First-principles data

When cesium iron oxide (Cs4Fe2O5) [C2/c] is calculated with r2SCAN+rVV10 (remark: not the ground state), the maximum site-projected spin moment is 3.728 Bohr magnetons.

We ran BEEF-vdW on a (110)-oriented surface of NbCo2Ga intermetallic [Fm-3m] (6.2 Å thick) (remark: doubtful) and found that its maximum site-projected spin moment is 0.325 Bohr magnetons.

When FeGeOS (010) [P212121] (3.6 Å thick) is calculated with GGA-PBEsol, the maximum site-projected spin moment is 0.000 Bohr magnetons.

We ran r²SCAN on potassium manganese mercury chloride (K2MnHgCl6) [P-1] (remark: not the ground state) and found that its maximum site-projected spin moment is 4.519 Bohr magnetons.